formula & symmetry & system & method & computed bandgap energy [eV] \\
\hline
Ti3Co2Cu3 & P-62m & - & MS1 & 0.00 \\
Y3ScGa2Se6 & Cm & (100) in-plane biaxial strain of +0.8% & HSE06 & 0.00 \\